Calculated properties

At the DFT-PBE level, RhCo in P-6m2 shows an a-axis lattice constant of 2.659 angstrom, a lattice parameter c of 4.202 angstrom, a crystal density of 10.44 g/cm3, an avg. NN distance r_NN of 2.602 angstrom and a shortest nearest-neighbor distance of 2.602 angstrom.